compound, space group, theory, CIE L*, CIE a*, CIELAB b*, chroma in the CIE L*a*b* colour space
Ag7Al2, P-3m1, DFT (r2SCAN), 90, 11, 32, 33